At the LDA+SOC level, rhombohedral BaTiO3 (R3m) (+1% biaxial strain in the (0001) plane) shows a calculated electronic band gap of 2.55 eV. Experiment gives unstrained BaTiO3 (phase not stated) a band gap of 3.41 eV (polycrystal, thermal gap extrapolated to 0 K from high-temperature redox enthalpies, high-temperature equilibrium conductivity).

At the PBEsol level, titanium silicide (TiSi) (Cmmm, orthorhombic) ((010) in-plane biaxial strain of +1.6%, no out-of-plane cell relaxation) shows an average distance from each atom to its closest neighbor of 2.665 angstrom, a shortest Si–neighbor distance in the first coordination shell of 2.665 angstrom and a longest Si–neighbour distance in the first coordination sphere of 2.813 angstrom.

According to PBE, TiV intermetallic (Pmmn, orthorhombic) (remark: doubtful) has a Fermi-surface average of vF of 2.512 10⁵ m/s.

At the r²SCAN level, Na3BiSe4 (I-43m) shows a Hill-averaged shear modulus GH of 3.22 GPa, a Young's modulus (Voigt–Reuss–Hill average) of 9.19 GPa, a stiffness matrix element C11 of 33.47 GPa, a stiffness matrix element C12 of 15.62 GPa and a stiffness matrix element C44 of 1.36 GPa.

At the PBE+D3(BJ) level, In2Ga2SSe3 (P3m1, trigonal) (biaxial ε∥ = +1.5%, (0001) plane) shows a lattice strain perpendicular to the (0001) planes of -0.856 %.

According to GFN1-xTB (tight binding), Al4PAs2Sb (Pmm2, orthorhombic) (-1% uniaxial strain parallel to [001]) has a cell volume per atom of 22.3 Å^3/atom.

According to PBE+D3(BJ), Sb2STe2 (R3m) (+2.25% biaxial strain in the (0001) plane, other dimensions held) has a calculated lowest direct bandgap of 0.450 eV.

At the SevenNet-l3i5 (machine-learned potential) level, CoNiCu2 (P4mm) shows a K0 of 199 GPa.